Sr2NiWO6 [P21/c]
functional: r2SCAN+U
heat of formation: -2.63 eV/atom